First-principles data

| crystal | space group | case | functional | remark | result |
|---|---|---|---|---|---|
| MgZnHg2Te4 | I-42m, tetragonal | - | MGGAC | - | harmonic mean of the directional hole effective masses 0.286 m0 |
| Ba2ZnSO6 | R-3m | - | DFT-PBEsol | doubtful | harmonic mean of the directional hole effective masses 2.204 m0 |
| Cd5PbS3Se3 | P3m1 | - | DFT-r2SCAN | - | harmonic mean of the directional hole effective masses 0.461 m0 |
| Cd3STe2 | Imm2, orthorhombic | -2% biaxial strain in the (001) plane | r²SCAN+rVV10 | doubtful | harmonic mean of the directional hole effective masses 0.223 m0 |
| C8H4Cr2S8P2 | Cmce | - | LDA+U | - | harmonic mean of the directional hole effective masses 1.226 m0 |
| KLiCrO4 | I-4, tetragonal | -1% biaxial strain in the (001) plane | MGGAC | doubtful | harmonic mean of the directional hole effective masses 5.732 m0 |
| Sr2Cu2Cr2TeS5 | Pm, monoclinic | - | DFT-r2SCAN | doubtful | harmonic mean of the directional hole effective masses 1.041 m0 |
| C2H2N6O4 | P21/c | at 2 GPa | HSE06+D3(BJ) | doubtful | harmonic mean of the directional hole effective masses 5.056 m0 |
| Na2YSbO4 | P2/m, monoclinic | - | DFT-r2SCAN | - | harmonic mean of the directional hole effective masses 0.988 m0 |
| C4H4Cl2HgN2 | C2/c, monoclinic | - | HSE06+D3(BJ) | doubtful | harmonic mean of the directional hole effective masses 1.464 m0 |
| Pb2Hf2ZrO8 | C2/m, monoclinic | - | DFT-PBEsol | - | harmonic mean of the directional hole effective masses 0.753 m0; median photon energy of the optical transitions 6.787 eV |
| GaAl5P4Sb2 | Cm, monoclinic | on the lattice of GaAl5P4As2 | rSCAN | - | harmonic mean of the directional hole effective masses 0.339 m0 |
| SrMg2P2 | I4/mmm, tetragonal | on the lattice of BaMg2P2 | DFT (LDA) | - | harmonic mean of the directional hole effective masses 0.504 m0 |
| In4GaP4As | R3m | - | DFT-r2SCAN | - | harmonic mean of the directional hole effective masses 0.167 m0 |
| Hf2SnGeO8 | Cmmm | on the lattice of Hf2TiGeO8 | DFT-r2SCAN | - | harmonic mean of the directional hole effective masses 1.692 m0; modulus of rigidity (Hill average) 113.8 GPa; Hill-averaged Young's modulus 299.5 GPa; Poisson's ratio (Voigt–Reuss–Hill average) 0.316; speed of sound (longitudinal, polycrystalline) 7.106 km/s |
| PbNi2F6 | P-31m | - | DFT-r2SCAN | doubtful | harmonic mean of the directional hole effective masses 2.298 m0 |